{"compound": "Sr4SbI5", "space_group": "#12", "method": "perturbation theory (r2SCAN)", "electronic contribution to the dielectric constant as entered in AMSET": 4.0}
{"compound": "ordered InSe0.75S0.25", "space_group": "#8", "system": "temperature: 600, bands: hse06, carriers: holes, doping: 19", "method": "perturbation theory (r2SCAN)", "electronic contribution to the dielectric constant as entered in AMSET": 7.0}